According to G0W0@ωB97X-D3(BJ)//ωB97X-D3(BJ), gaseous SiMe3(nPr) (name: trimethyl(propyl)silane) (remark: not checked against measurements) has a vertical ionization energy from occupied level 12 (counted from the HOMO, degenerate levels as one) of 21.9 eV, a vertical ionization energy from occupied level 13 (counted from the HOMO, degenerate levels as one) of 23.0 eV and a vertical ionization energy from occupied level 14 (counted from the HOMO, degenerate levels as one) of 24.7 eV.